Simulation summary

- otherwise H-capped (112̄0) surface of the 4H polytype of SiC, reaction SiCl3CH3(g) → SiCl2CH3* + Cl* (dissociative adsorption; SiCl2CH3 goes to the C atom and Cl to the Si atom) at two bonded surface atoms (bare Si and bare C), cell area 1.07 nm²: RPBE//r2SCAN+rVV10 (remark: not checked against measurements) adsorption energy before reaction (negative if bound) 0.22 eV, reaction energy (from the separated reactants to the product) 0.13 eV
- dimerized Ge(100)-(2×1), θ(H) = 1 ML, one H on every dimer atom, reaction Ge-H* + AlMe2(OiPr) → Ge-Me* + AlHMe(OiPr) (ligand's swap with surface hydrogen), 1.28 nm² supercell: RPBE//r2SCAN+rVV10 (remark: not checked against measurements) adsorption energy before reaction (negative if bound) 0.38 eV, reaction energy (from the separated reactants to the separated products) 0.19 eV, reaction energy (from the separated reactants to the adsorbed products, before desorption) 0.80 eV, desorption energy of the gaseous product -0.62 eV
- (101) surface of α-cristobalite SiO₂ with 4.9 Q³ silanols per nm², reaction O-InMe2* + H2Se → O-InMe(SeH)* + CH4 (co-reactant's ligand exchange; following O-H* + InMe3 → O-InMe2* + CH4; the grafted In is bonded to one O and one OH of the surface), cell area 1.63 nm²: r2SCAN+rVV10 (remark: not checked against measurements) adsorption energy before reaction (negative if bound) -0.42 eV, reaction energy (from the separated reactants to the separated products) -1.42 eV, reaction energy (from the separated reactants to the separated products, at the best site found) -1.54 eV, reaction energy (from the separated reactants to the adsorbed products, before desorption) -1.55 eV, desorption energy of the gaseous product 0.13 eV
- β-Si₃N₄(0001) slab with 6.0 NH₂ and 6.0 NH surface sites per nm², reaction N-H* + SnMe4 → N-SnMe3* + CH4 (first ligand exchange), cell area 1.50 nm²: HSE06-D3(BJ)//r2SCAN+rVV10 with a ωB97M-V cluster correction (remark: not checked against measurements) adsorption energy before reaction (negative if bound) -0.54 eV, reaction energy (from the separated reactants to the separated products) -0.76 eV, reaction energy (from the separated reactants to the adsorbed products, before desorption) -0.93 eV, desorption energy of the gaseous product 0.16 eV
- Si(111) surface with all other surface sites capped by H, reaction AsH2C(CH3)3(g) → AsHC(CH3)3* + H* (dissociative adsorption) at two neighbouring top atoms (bare Si and bare Si), 1.15 nm² supercell: rev-vdW-DF2//r2SCAN+rVV10 (remark: not checked against measurements) adsorption energy before reaction (negative if bound) -1.27 eV, reaction energy (from the separated reactants to the product) -2.72 eV
- uncovered AlN (101̄0) crystal face, etch step SF6(g) → 3 F (each on 1 Al) + SF3 (on 1 N) (SF6 breaking its S-F bond), cell area 0.93 nm²: r2SCAN+rVV10 (remark: not checked against measurements) adsorption energy before reaction (negative if bound) -0.42 eV, reaction energy (from the separated reactants to the product) -5.92 eV
- otherwise clean InAs(110) surface, reaction AsH3(g) + Cl* → AsH2* + HCl(g) (exchange with a surface group; the molecule's H atom bonds to the surface group's Cl atom, and the rest of the molecule stays on the surface) at a surface In atom, H* on an As next to the site, 1.57 nm² cell: RPBE//r2SCAN+rVV10 (remark: not checked against measurements) adsorption energy before reaction (negative if bound) -0.07 eV, reaction energy (from the separated reactants to the separated products) 0.80 eV
- amorphous AlOF (a-AlOF), ligand transfer F* + BBr3 → Br* + BFBr2, which hands Br to a top Al atom (originally bonded to 4 F and 2 O), 1.39 nm² supercell: HSE06-D3(BJ)//r2SCAN+rVV10 (remark: not checked against measurements; one site of one small amorphous model; the starting site has a lower form) adsorption energy before reaction (negative if bound) -0.72 eV, reaction energy (from the separated reactants to the separated products) -0.44 eV, reaction energy (from the separated reactants to the adsorbed products, before desorption) 0.00 eV